DFT results

## PbGe2SiS5 [Cm]
RPBE results
computed energy gap: 0.67 eV